Computed values

| crystal | space group | system | theory | remark | isotropic ²⁹Si hyperfine coupling a [MHz] | axial ²⁹Si hyperfine coupling b (A∥ = a + 2b) [MHz] |
|---|---|---|---|---|---|---|
| 3C-GaP | - | Si_{P}, charge 0, spin 1/2, about Cs symmetry, nucleus: Si with 4 Ga at 2.36 to 2.45 Å, part of the defect and with the most spin | DD-PBE0 on HSE06 geometries | probably depends on the cell's size; sensitive to the k-mesh; the isotropic part lacks core polarization | -3.40 | -23.7 |
| 4H-SiC | P63mc | Cl on C's site next to Sc on Si's site, 4H polytype, charge -1, spin 1/2, on the hexagonal site of C and the quasi-cubic site of Si, about C1 symmetry, nucleus: Si with 3 C at 1.83 to 1.84 Å, 1 Cl at 2.38 Å and 3 Si at 2.63 to 2.64 Å, with the most spin | PBEsol on HSE06 geometries | the isotropic part lacks core polarization | -74.2 | -36.5 |
| HfSiO4 | I41/amd | B on Si's site next to Si on Hf's site, charge 0, spin 1/2, about C1 symmetry, nucleus: Si with 4 O at 1.59 to 1.66 Å, 3.13 Å from the atom with the most spin | PBEsol on HSE06 geometries | a lower, rearranged state exists; the isotropic part lacks core polarization | 6.57 | 0.93 |
| diamond cubic Si | - | Cu_{i}, charge 0, spin 1/2, about Td symmetry, nucleus: Si with 4 Si at 2.36 Å, 4.69 Å from the atom with the most spin, mean of 4 alike | PBEsol on HSE06 geometries | probably depends on the cell's size; the isotropic part lacks core polarization | -26.9 | -0.24 |
| Si2N2O | Cmc2_1 | B_{Si}-N_{O} complex, charge -1, spin 1/2, about C1 symmetry, nucleus: Si with 4 N at 1.69 to 1.75 Å, 1.69 Å from the atom with the most spin | r2SCAN on HSE06 geometries | the isotropic part lacks core polarization | 39.0 | -1.67 |
| zinc-blende SiGe | F-43m | interstitial Co, an ordered alloy, charge +1, spin 1, about Td symmetry, nucleus: Si with 4 Ge at 2.40 Å, 4.61 Å from the atom with the most spin, mean of 12 alike | DD-PBE0 on HSE06 geometries | the isotropic part lacks core polarization | -3.80 | -0.76 |
| alpha-quartz SiO2 | P3_221 | Mg_{Si}-Cu_{i} complex, charge +2, spin 3/2, about C1 symmetry, nucleus: Si with 4 O at 1.59 to 1.68 Å, 1.68 Å from the atom with the most spin | r2SCAN on HSE06 geometries | the isotropic part lacks core polarization | 11.4 | 0.24 |
| hexagonal BN | - | Si_{B}, at the measured lattice, charge 0, spin 1/2, about C3v symmetry, nucleus: Si with 3 N at 1.69 Å, part of the defect and with the most spin | DD-PBE0 on HSE06 geometries | the isotropic part lacks core polarization | -807 | -62.1 |
| HfZrO4 | Pc | Si on Hf's site next to W on Hf's site, polar orthorhombic phase, Hf and Zr in alternate (001) planes, charge +1, spin 1/2, about C1 symmetry, nucleus: Si with 4 O at 1.64 to 1.69 Å, part of the defect, 4.15 Å from the atom with the most spin | DD-PBE0 on HSE06 geometries | the isotropic part lacks core polarization | -0.04 | -0.21 |
| beta-Si3N4 | - | Si_{N}-Ti_{Si} complex, charge +3, spin 1, on the N site with 3 Si at a mean 1.74 Å, about Cs symmetry, nucleus: Si with 4 N at 1.67 to 1.88 Å and 1 Si at 2.50 Å, 2.95 Å from the atom with the most spin | HSE06 | the isotropic part lacks core polarization | -3.76 | -0.42 |